Calculated properties

hexagonal pentatantalum trisilicide (space group No. 193) by PW91 → density of states within about 0.4 eV of the Fermi level 0.634 states/eV per atom
hexagonal Hf6AlSiC4 (space group No. 187) by r2SCAN+rVV10 → density of states within about 0.4 eV of the Fermi level 0.243 states/eV per atom
tetragonal Ba3Zr2S4Te3 (space group No. 107) by DFT (PBE) → density of states within about 0.4 eV of the Fermi level 0.169 states/eV per atom
orthorhombic SnFeGe (space group No. 46), spins alternating (001) planes by DFT (PBE) → density of states within about 0.4 eV of the Fermi level 0.441 states/eV per atom, largest spin moment on one atom 1.740 μB, energy relative to the ferromagnetic start -38.50 meV per Fe atom
tetragonal V5B2Si (space group No. 140), -1% biaxial strain in the (001) plane by DFT (PBEsol) → density of states within about 0.4 eV of the Fermi level 0.466 states/eV per atom, energy relative to the unstrained cell 3.865 meV/atom, mean in-plane stress, positive in tension -5.580 GPa
Hf3Ta3BC5 (space group Cm), -1.6% biaxial strain in the (001) plane by DFT (PBE) → density of states within about 0.4 eV of the Fermi level 0.264 states/eV per atom
tetragonal Pd3Ni4Ge4Si (space group No. 107), -1% biaxial strain in the (001) plane by AM05 → density of states within about 0.4 eV of the Fermi level 0.418 states/eV per atom
CsCl-type HgMn (space group Pm-3m) by BLYP → density of states within about 0.4 eV of the Fermi level 0.628 states/eV per atom, largest spin moment on one atom 3.842 μB; vs experiment: ordered moment 3.7 μB (powder, for Mn, neutron diffraction)
Hf3ZrNb2N6 (space group P3m1) by DFT (r2SCAN) → density of states within about 0.4 eV of the Fermi level 0.365 states/eV per atom
monoclinic Pt3Pd2Ni3Si4 (space group No. 6), +0.5% uniaxial strain along [001] by DFT (r2SCAN) → density of states within about 0.4 eV of the Fermi level 0.195 states/eV per atom
BaNbIr6Si4 (space group P6/mmm) by DFT-LDA (remark: doubtful) → density of states within about 0.4 eV of the Fermi level 0.613 states/eV per atom
monoclinic Ta5MoC6 (space group No. 12) by revPBE → density of states within about 0.4 eV of the Fermi level 0.342 states/eV per atom